First-principles data

Interstitial H (H_i) diffusion in CW2 [P-31m] was studied in r2SCAN (remark: not checked against measurements; reaching this path from the most stable site may cost more), where its migration barrier for 3D diffusion without ZPE correction equals 0.96 eV and its ZPE-corrected migration barrier for 3D diffusion equals 1.06 eV.